Computed values

Al$_{5}$Nb$_{3}$O$_{12}$ in P6$_{3}$/mmc | r2SCAN+rVV10 with independent particles and HSE06's gap, at long wavelengths | independent-particle birefringence Δn in the long-wavelength limit 0.725 | long-wavelength refractive index (IPA) 2.49